{"formula": "c-BN", "case": "Na-on-B substitution, charge state -2", "xc": "DFT-r2SCAN", "distance from Na to N (the 4 nearest N) [Å]": 1.89, "stretching force constant between Na and N (the 4 nearest N) [eV/Å²]": 18.4}